Computed values

Task: estimate the LDA result for Hf2ZrTiPd4Ge8 [I4mm] (remark: doubtful: it includes the strain energy of another functional's geometry).
Answer: heat of formation -0.60 eV/atom